First-principles data

crystal, case, functional, remark, initial-state oxygen 1s core-electron binding energy minus its mean value in the film without defects [eV], defect-induced initial-state shift in the O 1s binding energy of the same atom [eV]
InGaZnO4 in a low-density amorphous state at 5.53 g/cm³, "O atom (bonded to 2 Ga and 1 Zn; 3.68 Å from the defect) at interstitial H (charge +1; as a hydroxyl; nearest metals Ga at 2.4 Å, Ga at 2.5 Å, In at 2.7 Å, Ga at 2.8 Å and In at 3.5 Å)", r2SCAN, "not checked against measurements; a learned potential made the glass; without the cell's charged background, about 0.2 eV higher per unit of positive charge; with the core hole its sign may differ", -0.19, 0.17